Calculated properties

Q: What does MACE-MPA-0 (machine-learned potential) give for BaMnPAs (space group I4/mmm)?
A: The cell volume per atom is 21.8 Å^3/atom.

Task: estimate the PET-MAD-S 1.6+D3(BJ) (machine-learned potential) result for half-Heusler TiCoSb (-1.2% [110] uniaxial strain).
Answer: cell volume per atom 16.3 Å^3/atom